DFT results

crystal & space group & system & functional & remark & result \\
\hline
LiBaSb & P63/mmc & Zn substituting for Li, 1 in 8 & r2SCAN & doubtful & cell length c 9.296 angstrom \\
scheelite-type YVO$_4$ & I4$_1$/a & Ir incorporated on the vanadium sublattice, x_Ir = 25% & HSE06 & - & cell length c 11.07 angstrom; mean dopant-site bond length (CN = 4) 1.889 angstrom; relative change in volume per atom 0.509 % \\
Sn$_2$S$_2$TeSe & Pmc2$_1$ & - & r²SCAN+D3(BJ) & doubtful: two programs disagree under rev-vdW-DF2 & cell length c 12.66 angstrom \\
TeSe$_3$O$_8$ & Pm & - & HSE06+D3 & doubtful: two programs disagree under rev-vdW-DF2 & cell length c 7.783 angstrom \\
CsNa$_2$Ag$_3$P$_2$ & C2/m & - & r2SCAN & - & cell length c 7.576 angstrom; density 4.739 g/cc; average nearest-neighbor distance 2.775 angstrom; average bond length from Cs to its 18 closest atoms 3.725 angstrom \\
Sr3Pd2Al9 & Immm & Sn substituting for Al (4-fold site), 3.7% Sn & r2SCAN & - & cell length c 12.85 angstrom \\
Pd9GaSn2 & P4/mmm & Zn substituting for Pd (site 4 of 4), 11.1% Zn & r2SCAN & - & cell length c 11.95 angstrom; mean dopant-site bond length (CN = 12) 2.798 angstrom; relative change in volume per atom -0.277 % \\
scheelite-type ScVO4 & I41/a & Pd substituting for V, 1 in 4 & r2SCAN & - & cell length c 10.50 angstrom; mean dopant-site bond length (CN = 4) 1.924 angstrom; relative change in volume per atom -0.016 % \\
S$_{3}$SeVW & P3m1, #156 & I$_\text{S}$ defect (site 1 of 6), 1 in every 18 substituted & r²SCAN+D3(BJ) & doubtful & cell length c 24.83 angstrom \\
GeSb$_2$Te$_4$ & R3m & Si incorporated on the Ge sublattice, 1/4 substitution & rev-vdW-DF2 & doubtful & cell length c 42.47 angstrom \\
ZrTiZnGa & F222 & - & PBEsol & - & cell length c 7.716 angstrom; density 6.909 g/cc; average nearest-neighbor distance 2.827 angstrom; average bond length from Ga to its 12 closest atoms 2.859 angstrom \\
Nb$_4$W$_3$ & R$\bar{3}$m & Ta incorporated on the Nb sublattice (next to 5 Nb and 3 W), 1/16 substitution & r2SCAN & doubtful & cell length c 19.65 angstrom \\